compound	symmetry	system	method	mean atomic volume [Å³ per atom]
CaZn2SSe2	I-4m2, tetragonal	-	mBEEF	25.9
PdSe2I6	P-1, triclinic	pressurized to 4 GPa	PET-MAD-S 1.6+D3(BJ) (machine-learned potential)	30.7